triclinic Cr<sub>14</sub>MoO<sub>24</sub> (P-1); r2SCAN+U shifted to the HSE06 gap; zero-frequency electronic refractive index: 2.37; optical dielectric constant: 5.63; 589 nm refractive index: 2.69; birefringence Δn at long wavelengths: 0.129; 589 nm birefringence: 0.427; energy at which direct absorption first reaches 1 per micrometre: 2.08 eV